{"compound": "amorphous WSi2 with one added Sb atom", "system": "relaxed from the largest voids, mean over sites", "method": "RPBE on r²SCAN geometries", "remark": "the same calculation in r2SCAN missed its lab check; a learned potential made the glass; other atoms move most in some hops; some hops don't start from their lowest state; single hops understate the barrier to diffusion", "minimum single-hop barrier [eV]": 1.04, "solution energy at the easiest hop's saddle against bulk Sb [eV]": 2.59}
{"compound": "amorphous W64B20N16 with one added K atom", "system": "relaxed from the largest voids, mean over sites", "method": "RPBE on r²SCAN geometries", "remark": "the same calculation in r2SCAN missed its lab check; a learned potential made the glass; single hops understate the barrier to diffusion", "minimum single-hop barrier [eV]": 2.92, "solution energy at the easiest hop's saddle against bulk K [eV]": 7.86}
{"compound": "amorphous Ta4N with one added Zr atom", "system": "relaxed from the largest voids, mean over sites", "method": "PBEsol on r²SCAN geometries", "remark": "the same calculation in r2SCAN missed its lab check; a learned potential made the glass; single hops understate the barrier to diffusion", "minimum single-hop barrier [eV]": 2.35, "solution energy at the easiest hop's saddle against bulk Zr [eV]": 2.56}
{"compound": "amorphous W39Si23N38 with one added Si atom", "system": "relaxed from the largest voids, mean over sites", "method": "PBEsol on r²SCAN geometries", "remark": "the same calculation in r2SCAN missed its lab check; a learned potential made the glass; the glass settled further at some sites; single hops understate the barrier to diffusion", "minimum single-hop barrier [eV]": 1.52, "solution energy at the easiest hop's saddle against bulk Si [eV]": 1.01}
{"compound": "amorphous WSi2 with one added Nb atom", "system": "relaxed from the largest voids, mean over sites", "method": "RPBE on r²SCAN geometries", "remark": "the same calculation in r2SCAN missed its lab check; a learned potential made the glass; some hops end in hardly any well; other atoms move most in some hops; single hops understate the barrier to diffusion", "minimum single-hop barrier [eV]": 1.38, "solution energy at the easiest hop's saddle against bulk Nb [eV]": 0.59}
{"compound": "amorphous Ru50Zr50 with one added Ge atom", "system": "relaxed from the largest voids, mean over sites", "method": "r²SCAN", "remark": "this method missed its lab check; a learned potential made the glass; single hops understate the barrier to diffusion", "minimum single-hop barrier [eV]": 1.18}
{"compound": "an extra Nb atom in amorphous TaC", "system": "relaxed from the largest voids, mean over sites", "method": "RPBE on r²SCAN geometries", "remark": "the same calculation in r2SCAN missed its lab check; a learned potential made the glass; the glass settled further at some sites; other atoms move most in some hops; single hops understate the barrier to diffusion", "minimum single-hop barrier [eV]": 2.10}
{"compound": "an extra In atom in amorphous Ta40W35Si25", "system": "relaxed from the largest voids, mean over sites", "method": "PBEsol on r²SCAN geometries", "remark": "the same calculation in r2SCAN missed its lab check; a learned potential made the glass; some hops end in hardly any well; single hops understate the barrier to diffusion", "minimum single-hop barrier [eV]": 1.56}
{"compound": "amorphous Zr41Si11N48 with one added Zr atom", "system": "relaxed from the largest voids, mean over sites", "method": "RPBE on r²SCAN geometries", "remark": "the same calculation in r2SCAN missed its lab check; a learned potential made the glass; other atoms move most in some hops; some hops don't start from their lowest state; the glass settled further at some sites; single hops understate the barrier to diffusion", "minimum single-hop barrier [eV]": 1.18, "solution energy at the easiest hop's saddle against bulk Zr [eV]": 0.81}
{"compound": "amorphous Hf41Si11N48 with one added Y atom", "system": "relaxed from the largest voids, mean over sites", "method": "PBEsol on r²SCAN geometries", "remark": "the same calculation in r2SCAN missed its lab check; a learned potential made the glass; some hops end in hardly any well; single hops understate the barrier to diffusion", "minimum single-hop barrier [eV]": 1.28, "solution energy at the easiest hop's saddle against bulk Y [eV]": 0.69}
{"compound": "amorphous NbN with one added Ta atom", "system": "relaxed from the largest voids, mean over sites", "method": "PBEsol on r²SCAN geometries", "remark": "the same calculation in r2SCAN missed its lab check; a learned potential made the glass; other atoms move most in some hops; the glass settled further at some sites; some hops don't start from their lowest state; single hops understate the barrier to diffusion", "minimum single-hop barrier [eV]": 2.11, "solution energy at the easiest hop's saddle against bulk Ta [eV]": 1.81}
{"compound": "amorphous TaB2 with one added Pd atom", "system": "relaxed from the largest voids, mean over sites", "method": "RPBE on r²SCAN geometries", "remark": "the same calculation in r2SCAN missed its lab check; a learned potential made the glass; other atoms move most in some hops; the glass settled further at some sites; single hops understate the barrier to diffusion", "minimum single-hop barrier [eV]": 1.88, "solution energy at the easiest hop's saddle against bulk Pd [eV]": 2.61}
{"compound": "amorphous W64B20N16 with one added Re atom", "system": "relaxed from the largest voids, mean over sites", "method": "r²SCAN", "remark": "this method missed its lab check; a learned potential made the glass; other atoms move most in some hops; single hops understate the barrier to diffusion", "minimum single-hop barrier [eV]": 2.18, "solution energy at the easiest hop's saddle against bulk Re [eV]": 2.96}
{"compound": "amorphous Ta4N with one added In atom", "system": "relaxed from the largest voids, mean over sites", "method": "PBEsol on r²SCAN geometries", "remark": "the same calculation in r2SCAN missed its lab check; a learned potential made the glass; single hops understate the barrier to diffusion", "minimum single-hop barrier [eV]": 2.04, "solution energy at the easiest hop's saddle against bulk In [eV]": 2.65}
{"compound": "amorphous Ru37Ta37N26 with one added P atom", "system": "relaxed from the largest voids, mean over sites", "method": "r²SCAN", "remark": "this method missed its lab check; a learned potential made the glass; single hops understate the barrier to diffusion", "minimum single-hop barrier [eV]": 1.35, "solution energy at the easiest hop's saddle against bulk P [eV]": 1.12}
{"compound": "amorphous ZrB2 with one added Bi atom", "system": "relaxed from the largest voids, mean over sites", "method": "PBEsol on r²SCAN geometries", "remark": "the same calculation in r2SCAN missed its lab check; a learned potential made the glass; some hops end in hardly any well; single hops understate the barrier to diffusion", "minimum single-hop barrier [eV]": 3.43, "solution energy at the easiest hop's saddle against bulk Bi [eV]": 6.23}